crystal & symmetry & theory & field gradient Vzz (Os) [×10²¹ V/m²] & field gradient's asymmetry (Os) \\
\hline
sodium osmium oxide (NaOsO$_3$) & No. 62 & DFT (r2SCAN) & -1.21 & 0.80 \\